First-principles data

HSE06 hybrid DFT run on scheelite-type lanthanum orthoarsenate, in the unit cell of LaSbO4 finished: mean electron effective mass = 0.48 electron masses
rVV10 run on C5H8F4N2O in No. 15, (001) biaxial strain, ε_∥ = +1.5%, ε_⊥ = 0 (remark: doubtful) finished: mean electron effective mass = 3.06 electron masses
rVV10 run on C10H20MgO12 in No. 2 finished: mean electron effective mass = 2.05 electron masses
HSE06+D3 run on C7H7NO2S4 in No. 14, under an applied pressure of 1 GPa finished: mean electron effective mass = 2.77 electron masses
HSE06+D3(BJ) run on C2HBr5 in No. 62, under an applied pressure of 1.5 GPa finished: mean electron effective mass = 1.17 electron masses
HSE06 hybrid DFT run on BiPSe3 in No. 11 (remark: doubtful) finished: mean electron effective mass = 0.17 electron masses
DFT (PBEsol) run on AgInOS in No. 14, in the unit cell of AgGaOS finished: mean electron effective mass = 0.43 electron masses
r2SCAN meta-GGA run on ordered Ba0.25Sr0.75ZrO3 in No. 111, (001) in-plane biaxial strain of -0.5% finished: mean electron effective mass = 0.68 electron masses
r2SCAN meta-GGA run on PbZrP2O8 in No. 12 (remark: doubtful) finished: mean electron effective mass = 1.91 electron masses
r2SCAN meta-GGA run on Rb4BeAsP in No. 1 finished: mean electron effective mass = 0.30 electron masses
DFT (PBEsol) run on Li3La3Pd2PtSi3 in Imm2 finished: mean electron effective mass = 0.42 electron masses
HSE06 hybrid DFT run on Ga4C2SSe in I-4, on the lattice of Al4C2SSe finished: mean electron effective mass = 0.31 electron masses
r2SCAN+rVV10 run on Na2AlH5 in P4/mmm, +2.4% biaxial strain in the (110) plane finished: mean electron effective mass = 0.44 electron masses
HSE06 hybrid DFT run on As4N6O in Pnnm finished: mean electron effective mass = 0.34 electron masses
vdW-DF2 run on Ba2NCl in R-3m finished: mean electron effective mass = 0.64 electron masses
r2SCAN meta-GGA run on Li4OBr2 in I4/mmm, +2% biaxial strain in the (110) plane, other dimensions held finished: mean electron effective mass = 0.45 electron masses
r2SCAN meta-GGA run on Rb2LaYO4 in No. 10, in the unit cell of K2LaYO4 finished: mean electron effective mass = 0.61 electron masses
rVV10 run on GaSF in No. 156 finished: mean electron effective mass = 0.26 electron masses
rVV10 run on ScSbSeTe2 in No. 160 (remark: doubtful) finished: mean electron effective mass = 0.77 electron masses
MS-PBEl run on MgPb2I6 in No. 12 finished: mean electron effective mass = 0.48 electron masses
rVV10 run on C26H26Br2N2S3 in No. 2 finished: mean electron effective mass = 1.82 electron masses
r2SCAN meta-GGA run on Pb2ScBiO6 in Fm-3m finished: mean electron effective mass = 0.44 electron masses
LDA (VWN) run on Ba2BiPO6 in No. 225 finished: mean electron effective mass = 0.41 electron masses
AM05 run on Na5H4F in No. 166 finished: mean electron effective mass = 0.50 electron masses